Relaxed structures from a DFT study of interstitial Ar at the 30° Shockley partial in Si (Fd-3m)

They can include metastable forms and reference structures, such as a clean host or a free molecule. Learned potentials proposed many of the starting structures, and made any amorphous part.

The defect in the perfect supercell (ArSi576, charge -2), relaxed in r2SCAN:
577
Lattice="20.0042 -18.8602 0 20.0042 18.8602 0 0 0 15.3993" pbc="T T T"
Si 20 -18.86 0.004
Si 20.004 -16.498 0
Si 22.225 -15.717 0.002
Si 22.23 -13.357 0.002
Si 15.566 -13.337 0.001
Si 17.79 -12.559 0
Si 24.451 -12.576 0.001
Si 11.112 -10.205 -0.001
Si 17.79 -10.205 0
Si 24.456 -10.215 0.005
Si 13.337 -9.423 -0.001
Si 20.014 -9.425 -0.001
Si 13.338 -7.068 -0.001
Si 20.018 -7.07 -0.001
Si 8.884 -6.284 -0.001
Si 15.563 -6.287 0
Si 22.242 -6.285 -0.001
Si 8.886 -3.928 -0.001
Si 15.565 -3.932 0
Si 22.242 -3.927 0
Si 17.79 -3.15 0
Si 11.111 -3.147 0
Si 24.465 -3.141 -0.001
Si 4.435 -0.79 -0.001
Si 11.113 -0.792 0
Si 17.789 -0.795 0
Si 24.46 -0.782 0.001
Si 31.091 -0.655 0.043
Si 6.659 -0.01 0
Si 13.337 -0.01 0
Si 20.011 -0.004 0
Si 26.68 0.009 0.003
Si 33.34 0.052 -0.001
Si 6.66 2.344 0.001
Si 13.338 2.344 0.001
Si 20.008 2.354 0
Si 26.676 2.367 0.002
Si 33.346 2.398 0.011
Si 8.884 3.123 0.002
Si 15.565 3.118 0.003
Si 22.23 3.143 0
Si 28.892 3.174 0.006
Si 8.883 5.473 0
Si 15.564 5.469 0.007
Si 22.225 5.502 0
Si 28.889 5.525 0.002
Si 11.107 6.247 0.012
Si 17.778 6.277 0.003
Si 24.447 6.291 -0.001
Si 31.116 6.301 -0.001
Si 11.113 8.594 0.003
Si 17.773 8.635 0.003
Si 24.443 8.649 -0.001
Si 13.365 9.288 0.049
Si 19.993 9.427 0
Si 26.665 9.44 -0.001
Si 26.663 11.795 -0.001
Si 22.211 12.572 -0.001
Si 31.086 -2.983 0.059
Si 13.366 11.612 0.061
Si 18.891 -15.711 1.924
Si 18.895 -13.354 1.925
Si 25.563 -13.364 1.926
Si 14.448 -12.559 1.925
Si 21.117 -12.571 1.926
Si 14.45 -10.205 1.925
Si 21.119 -10.214 1.927
Si 27.788 -10.224 1.922
Si 9.998 -9.421 1.924
Si 16.674 -9.424 1.925
Si 23.341 -9.43 1.927
Si 9.998 -7.066 1.924
Si 16.677 -7.07 1.925
Si 23.351 -7.072 1.925
Si 30.014 -7.091 1.919
Si 12.224 -6.285 1.924
Si 18.903 -6.29 1.924
Si 25.577 -6.289 1.92
Si 32.233 -6.3 1.892
Si 5.546 -3.926 1.923
Si 12.225 -3.93 1.924
Si 18.905 -3.935 1.924
Si 25.579 -3.927 1.924
Si 32.226 -3.923 1.892
Si 7.772 -3.145 1.924
Si 14.451 -3.149 1.925
Si 21.127 -3.145 1.925
Si 27.805 -3.143 1.912
Si 34.442 -3.125 1.918
Si 1.109 -0.785 1.926
Si 7.775 -0.79 1.925
Si 14.451 -0.794 1.925
Si 21.123 -0.788 1.925
Si 27.788 -0.776 1.929
Si 34.443 -0.761 1.917
Si 3.331 -0.001 1.927
Si 10 -0.01 1.926
Si 16.677 -0.015 1.926
Si 23.345 0 1.925
Si 36.67 0.009 1.92
Si 10.001 2.344 1.927
Si 16.677 2.339 1.928
Si 3.333 2.356 1.926
Si 23.342 2.359 1.925
Si 36.672 2.367 1.921
Si 5.555 3.139 1.926
Si 12.228 3.12 1.93
Si 18.895 3.137 1.926
Si 25.562 3.15 1.926
Si 32.223 3.173 1.931
Si 12.231 5.471 1.932
Si 18.892 5.495 1.927
Si 25.559 5.508 1.925
Si 32.226 5.524 1.929
Si 7.782 6.278 1.923
Si 21.112 6.286 1.925
Si 27.777 6.305 1.927
Si 21.109 8.645 1.925
Si 27.777 8.659 1.925
Si 10.009 9.405 1.921
Si 16.666 9.421 1.929
Si 23.33 9.433 1.924
Si 16.646 11.789 1.909
Si 23.326 11.79 1.923
Si 18.873 12.572 1.922
Si 25.549 12.58 1.922
Si 18.875 14.935 1.917
Si 21.101 15.717 1.923
Si 29.979 0.091 1.969
Si 29.987 2.426 1.953
Si 14.468 6.214 1.956
Si 14.478 8.548 1.973
Si 20.002 -16.501 3.849
Si 22.225 -15.716 3.85
Si 15.557 -13.353 3.849
Si 22.229 -13.359 3.85
Si 17.781 -12.57 3.85
Si 24.452 -12.575 3.85
Si 13.335 -9.423 3.85
Si 26.68 -9.434 3.848
Si 13.337 -7.068 3.849
Si 26.684 -7.075 3.848
Si 8.884 -6.282 3.848
Si 15.563 -6.288 3.849
Si 22.237 -6.289 3.85
Si 28.908 -6.292 3.845
Si 8.886 -3.927 3.849
Si 15.565 -3.934 3.849
Si 28.906 -3.931 3.844
Si 35.549 -3.925 3.843
Si 17.791 -3.156 3.848
Si 4.436 -3.141 3.849
Si 11.112 -3.147 3.85
Si 24.462 -3.144 3.85
Si 31.127 -3.144 3.834
Si 17.791 -0.803 3.846
Si 31.111 -0.775 3.845
Si 37.778 -0.782 3.846
Si 20.009 -0.006 3.849
Si 33.334 0.01 3.847
Si 40.002 0.001 3.849
Si 20.008 2.352 3.849
Si 33.334 2.369 3.848
Si 22.228 3.143 3.849
Si 35.559 3.149 3.847
Si 8.895 5.495 3.849
Si 22.226 5.502 3.848
Si 11.12 6.275 3.85
Si 24.446 6.293 3.848
Si 11.12 8.634 3.849
Si 24.445 8.651 3.848
Si 13.343 9.417 3.846
Si 26.664 9.448 3.845
Si 13.327 11.785 3.835
Si 19.99 11.79 3.848
Si 26.662 11.801 3.847
Si 15.547 12.574 3.843
Si 22.214 12.575 3.849
Si 22.216 14.933 3.848
Si 17.769 15.719 3.846
Si 11.109 -10.201 3.851
Si 17.783 -10.213 3.85
Si 24.456 -10.216 3.85
Si 20.007 -9.431 3.851
Si 20.014 -7.074 3.85
Si 22.239 -3.931 3.85
Si 4.443 -0.785 3.85
Si 11.114 -0.793 3.85
Si 24.452 -0.785 3.853
Si 6.666 -0.002 3.85
Si 13.34 -0.015 3.852
Si 26.673 0.001 3.85
Si 13.342 2.338 3.854
Si 6.669 2.355 3.85
Si 26.672 2.363 3.852
Si 8.892 3.138 3.85
Si 15.571 3.106 3.864
Si 28.882 3.188 3.869
Si 15.573 5.454 3.871
Si 28.883 5.537 3.861
Si 17.782 6.281 3.853
Si 31.112 6.306 3.852
Si 17.781 8.644 3.851
Si 20.002 9.431 3.853
Si 18.889 -15.715 5.774
Si 18.893 -13.357 5.774
Si 25.565 -13.36 5.775
Si 14.445 -12.567 5.773
Si 21.117 -12.573 5.774
Si 14.446 -10.211 5.774
Si 21.12 -10.216 5.775
Si 27.791 -10.219 5.775
Si 9.996 -9.415 5.773
Si 16.67 -9.429 5.774
Si 23.344 -9.432 5.775
Si 9.998 -7.062 5.774
Si 16.675 -7.073 5.774
Si 23.35 -7.073 5.775
Si 30.013 -7.076 5.776
Si 12.223 -6.285 5.774
Si 18.9 -6.291 5.775
Si 25.574 -6.29 5.776
Si 32.236 -6.292 5.777
Si 5.549 -3.924 5.774
Si 12.226 -3.931 5.774
Si 18.902 -3.936 5.775
Si 25.574 -3.93 5.776
Si 32.223 -3.925 5.777
Si 14.451 -3.153 5.774
Si 7.774 -3.143 5.774
Si 21.124 -3.147 5.775
Si 27.798 -3.145 5.776
Si 34.445 -3.14 5.775
Si 1.106 -0.784 5.774
Si 7.78 -0.787 5.774
Si 14.454 -0.801 5.774
Si 21.118 -0.79 5.775
Si 27.789 -0.784 5.774
Si 34.442 -0.779 5.774
Si 3.329 0.001 5.774
Si 10.003 -0.005 5.774
Si 16.682 -0.032 5.774
Si 23.336 -0.001 5.775
Si 30.012 0.003 5.773
Si 36.667 0.003 5.773
Si 16.688 2.315 5.774
Si 3.333 2.358 5.774
Si 10.005 2.352 5.775
Si 23.337 2.358 5.774
Si 30.003 2.368 5.773
Si 36.669 2.362 5.773
Si 5.557 3.142 5.774
Si 12.229 3.131 5.775
Si 18.898 3.135 5.774
Si 25.557 3.149 5.773
Si 32.225 3.156 5.773
Si 12.229 5.488 5.775
Si 18.898 5.496 5.774
Si 25.556 5.509 5.773
Si 32.224 5.513 5.773
Si 7.785 6.282 5.775
Si 14.452 6.274 5.774
Si 21.117 6.287 5.774
Si 27.767 6.328 5.772
Si 14.442 8.64 5.774
Si 21.118 8.646 5.774
Si 27.771 8.675 5.773
Si 10.013 9.424 5.776
Si 16.665 9.429 5.775
Si 23.336 9.435 5.774
Si 16.655 11.79 5.776
Si 23.329 11.793 5.774
Si 18.879 12.575 5.775
Si 25.551 12.581 5.774
Si 18.879 14.934 5.774
Si 21.104 15.718 5.774
Si 20.002 -16.5 7.699
Si 22.225 -15.716 7.699
Si 15.558 -13.353 7.698
Si 22.229 -13.359 7.699
Si 17.781 -12.57 7.698
Si 24.453 -12.575 7.7
Si 11.11 -10.2 7.696
Si 17.784 -10.213 7.698
Si 24.456 -10.217 7.7
Si 13.335 -9.422 7.697
Si 20.007 -9.431 7.698
Si 26.681 -9.434 7.703
Si 13.337 -7.068 7.699
Si 20.014 -7.074 7.699
Si 26.685 -7.075 7.704
Si 8.884 -6.282 7.7
Si 15.563 -6.288 7.7
Si 22.238 -6.288 7.701
Si 28.909 -6.291 7.708
Si 8.886 -3.927 7.699
Si 15.565 -3.934 7.7
Si 22.239 -3.93 7.7
Si 28.906 -3.93 7.709
Si 35.549 -3.924 7.707
Si 17.791 -3.156 7.702
Si 4.435 -3.141 7.698
Si 11.112 -3.147 7.699
Si 24.463 -3.145 7.702
Si 31.128 -3.144 7.72
Si 4.443 -0.784 7.698
Si 11.114 -0.793 7.699
Si 17.79 -0.803 7.703
Si 24.452 -0.785 7.696
Si 31.112 -0.774 7.702
Si 37.778 -0.781 7.701
Si 6.666 -0.002 7.698
Si 13.34 -0.015 7.697
Si 20.009 -0.006 7.7
Si 26.672 0.002 7.698
Si 33.334 0.011 7.7
Si 40.002 0.001 7.698
Si 13.341 2.338 7.696
Si 6.669 2.355 7.699
Si 20.008 2.352 7.7
Si 26.672 2.365 7.696
Si 33.334 2.37 7.698
Si 8.892 3.138 7.699
Si 15.572 3.104 7.685
Si 22.229 3.143 7.7
Si 35.559 3.15 7.699
Si 28.881 3.191 7.675
Si 8.895 5.496 7.701
Si 15.575 5.451 7.676
Si 22.226 5.502 7.7
Si 28.883 5.539 7.684
Si 11.12 6.276 7.701
Si 17.783 6.28 7.696
Si 24.446 6.293 7.698
Si 31.112 6.307 7.693
Si 11.12 8.634 7.702
Si 17.782 8.643 7.697
Si 24.445 8.651 7.699
Si 13.343 9.418 7.702
Si 20.003 9.43 7.695
Si 26.663 9.448 7.701
Si 13.326 11.787 7.721
Si 19.991 11.79 7.701
Si 26.662 11.801 7.7
Si 15.547 12.575 7.709
Si 22.214 12.576 7.699
Si 22.216 14.934 7.699
Si 17.769 15.719 7.702
Si 18.892 -15.711 9.623
Si 18.895 -13.354 9.623
Si 25.563 -13.364 9.624
Si 14.449 -12.557 9.621
Si 21.118 -12.571 9.623
Si 14.45 -10.204 9.622
Si 21.12 -10.214 9.622
Si 27.789 -10.224 9.629
Si 9.998 -9.421 9.623
Si 16.675 -9.424 9.623
Si 23.342 -9.43 9.623
Si 9.998 -7.066 9.624
Si 16.678 -7.07 9.624
Si 23.353 -7.071 9.626
Si 30.015 -7.09 9.634
Si 12.224 -6.285 9.624
Si 18.903 -6.29 9.625
Si 25.578 -6.289 9.632
Si 5.546 -3.926 9.624
Si 12.225 -3.93 9.624
Si 18.905 -3.935 9.626
Si 25.58 -3.926 9.627
Si 7.772 -3.145 9.624
Si 14.451 -3.149 9.624
Si 21.127 -3.145 9.625
Si 27.807 -3.141 9.64
Si 34.442 -3.124 9.633
Si 1.109 -0.785 9.621
Si 7.775 -0.791 9.624
Si 14.451 -0.794 9.625
Si 21.123 -0.788 9.624
Si 27.787 -0.774 9.619
Si 34.444 -0.76 9.629
Si 3.331 -0.001 9.621
Si 10 -0.011 9.623
Si 16.677 -0.015 9.623
Si 23.345 0 9.624
Si 36.671 0.009 9.626
Si 29.975 0.099 9.571
Si 10.001 2.343 9.623
Si 16.677 2.339 9.621
Si 3.333 2.356 9.623
Si 23.342 2.359 9.623
Si 29.986 2.433 9.591
Si 36.673 2.367 9.625
Si 5.555 3.139 9.623
Si 12.227 3.12 9.619
Si 18.896 3.137 9.623
Si 25.562 3.151 9.622
Si 32.223 3.176 9.615
Si 12.231 5.471 9.618
Si 18.893 5.494 9.623
Si 25.559 5.508 9.622
Si 32.227 5.526 9.617
Si 14.47 6.209 9.591
Si 7.782 6.278 9.627
Si 21.113 6.286 9.623
Si 27.778 6.306 9.62
Si 14.483 8.541 9.567
Si 21.109 8.645 9.624
Si 27.777 8.66 9.622
Si 10.01 9.406 9.632
Si 16.668 9.42 9.619
Si 23.331 9.433 9.624
Si 16.645 11.788 9.641
Si 23.326 11.791 9.624
Si 18.873 12.571 9.627
Si 25.549 12.58 9.625
Si 18.875 14.934 9.631
Si 21.101 15.716 9.624
Si 32.234 -6.3 9.666
Si 32.225 -3.919 9.666
Si 20.004 -16.498 11.547
Si 22.225 -15.717 11.546
Si 22.23 -13.357 11.547
Si 15.566 -13.336 11.546
Si 17.79 -12.558 11.548
Si 24.452 -12.576 11.549
Si 11.112 -10.204 11.548
Si 17.791 -10.204 11.548
Si 24.456 -10.214 11.546
Si 13.337 -9.423 11.548
Si 20.015 -9.425 11.549
Si 13.338 -7.068 11.549
Si 8.884 -6.283 11.549
Si 15.563 -6.287 11.549
Si 8.886 -3.928 11.549
Si 15.565 -3.932 11.549
Si 17.79 -3.15 11.549
Si 4.431 -3.145 11.549
Si 11.111 -3.147 11.549
Si 31.084 -2.955 11.491
Si 4.435 -0.79 11.549
Si 11.113 -0.792 11.549
Si 17.789 -0.795 11.549
Si 24.46 -0.782 11.548
Si 37.784 -0.776 11.55
Si 31.087 -0.634 11.496
Si 6.659 -0.01 11.548
Si 13.337 -0.01 11.549
Si 20.011 -0.004 11.55
Si 26.68 0.01 11.547
Si 40.004 0 11.544
Si 33.342 0.056 11.546
Si 6.66 2.344 11.549
Si 13.338 2.344 11.549
Si 20.008 2.354 11.549
Si 26.676 2.368 11.546
Si 33.347 2.402 11.536
Si 8.884 3.122 11.548
Si 15.565 3.119 11.546
Si 22.23 3.144 11.549
Si 28.891 3.175 11.542
Si 35.572 3.174 11.548
Si 15.563 5.469 11.543
Si 22.225 5.502 11.549
Si 28.889 5.526 11.545
Si 11.107 6.246 11.538
Si 17.778 6.277 11.547
Si 24.447 6.291 11.548
Si 31.116 6.301 11.547
Si 11.114 8.592 11.549
Si 17.774 8.635 11.547
Si 24.443 8.649 11.548
Si 13.372 9.266 11.491
Si 19.994 9.427 11.548
Si 26.665 9.44 11.548
Si 13.371 11.585 11.486
Si 26.663 11.795 11.548
Si 22.211 12.572 11.549
Si 22.211 14.93 11.55
Si 26.676 -9.438 11.553
Si 20.018 -7.07 11.55
Si 26.703 -7.07 11.555
Si 22.242 -6.284 11.551
Si 28.933 -6.292 11.57
Si 22.242 -3.927 11.55
Si 28.935 -3.914 11.567
Si 35.521 -3.918 11.572
Si 24.466 -3.141 11.551
Si 8.882 5.472 11.551
Si 19.987 11.786 11.55
Si 15.515 12.562 11.568
Si 17.748 15.716 11.554
Ar 32.312 -5.107 13.394
Si 18.922 -15.672 13.473
Si 25.536 -13.399 13.475
Si 18.915 -13.325 13.473
Si 14.449 -12.561 13.473
Si 21.134 -12.554 13.474
Si 27.728 -10.306 13.475
Si 14.45 -10.206 13.473
Si 21.133 -10.201 13.474
Si 9.998 -9.422 13.473
Si 16.675 -9.424 13.474
Si 23.355 -9.422 13.475
Si 29.942 -7.237 13.476
Si 9.999 -7.067 13.473
Si 16.677 -7.069 13.474
Si 23.361 -7.065 13.475
Si 12.224 -6.285 13.474
Si 18.903 -6.287 13.474
Si 25.586 -6.282 13.475
Si 5.546 -3.928 13.473
Si 12.225 -3.93 13.474
Si 18.904 -3.932 13.475
Si 25.583 -3.923 13.475
Si 7.772 -3.146 13.474
Si 14.45 -3.148 13.474
Si 21.127 -3.144 13.475
Si 27.802 -3.124 13.476
Si 34.522 -2.945 13.476
Si 32.225 -2.406 13.482
Si 1.096 -0.792 13.473
Si 7.774 -0.79 13.474
Si 14.451 -0.793 13.474
Si 21.125 -0.786 13.474
Si 27.794 -0.76 13.474
Si 34.517 -0.626 13.472
Si 3.317 -0.013 13.474
Si 9.999 -0.009 13.474
Si 16.677 -0.013 13.474
Si 23.347 0.001 13.474
Si 30.006 0.054 13.474
Si 36.741 0.1 13.472
Si 3.317 2.34 13.474
Si 10 2.346 13.475
Si 16.676 2.341 13.474
Si 23.343 2.36 13.474
Si 29.993 2.4 13.474
Si 36.714 2.433 13.473
Si 5.536 3.113 13.474
Si 12.225 3.129 13.475
Si 18.895 3.138 13.474
Si 25.565 3.149 13.474
Si 32.229 3.163 13.473
Si 12.225 5.482 13.475
Si 18.89 5.496 13.474
Si 25.559 5.507 13.473
Si 32.229 5.517 13.473
Si 7.744 6.22 13.475
Si 14.461 6.243 13.475
Si 21.112 6.285 13.474
Si 27.779 6.304 13.473
Si 14.449 8.589 13.474
Si 21.107 8.644 13.474
Si 27.777 8.658 13.473
Si 9.95 9.296 13.475
Si 16.659 9.405 13.475
Si 23.33 9.432 13.473
Si 12.221 11.051 13.478
Si 16.65 11.769 13.475
Si 23.326 11.789 13.473
Si 18.869 12.568 13.474
Si 25.55 12.577 13.473
Si 18.866 14.928 13.473
Si 21.092 15.711 13.473
Si 26.675 -9.439 15.397
Si 26.701 -7.072 15.396
Si 28.93 -6.296 15.383
Si 28.93 -3.922 15.385
Si 35.523 -3.915 15.378
Si 4.431 -3.145 15.398
Si 37.784 -0.775 15.396
Si 35.571 3.172 15.397
Si 19.987 11.786 15.397
Si 15.518 12.566 15.382
Si 22.211 14.93 15.397
Si 17.75 15.718 15.393
